First-principles data

HSE06 + spin-orbit coupling gives In0.1875Ga0.8125As0.8125Sb0.1875/GaAs on In0.1875Ga0.8125As0.8125Sb0.1875(001) an electron barrier from the first layer into the second of 0.103 eV, a hole barrier from the first layer into the second of 0.0604 eV, a computed first layer's gap of 0.706 eV and a computed second layer's gap of 0.870 eV.
HSE06 + spin-orbit coupling gives Ge0.96875Si0.03125/Si, strained to Si0.25Ge0.75 (001) an electron barrier from the first layer into the second of -0.734 eV, a hole barrier from the first layer into the second of 0.622 eV, a computed first layer's gap of 0.739 eV and a computed second layer's gap of 0.627 eV.